With HSE06+D3, we obtain for monoclinic ordered TiBr₁.₅Cl₀.₅I in Pm, no. 6 (applied [001]–[010] shear of +4.5%) a calculated smallest direct gap of 1.596 eV, an energy relative to the unstrained cell of 0.707 meV/atom and a shear stress of 0.160 GPa.
Calculations on trigonal ordered In₀.₈₇₅Ga₀.₁₂₅P₀.₆₂₅As₀.₃₇₅ in P3m1, no. 156 with GGA-PBEsol (remark: doubtful: the gap is so narrow that the bands may be crossed or inverted) yield a calculated smallest direct gap of 0.074 eV.
With HSE, we obtain for orthorhombic Ag₂MgCl₂Br₂ in Cmmm, no. 65 a calculated smallest direct gap of 2.622 eV.
Calculations on orthorhombic P₂S₃ in Pnma, no. 62 with HSE06+D3(BJ) yield a calculated smallest direct gap of 1.574 eV.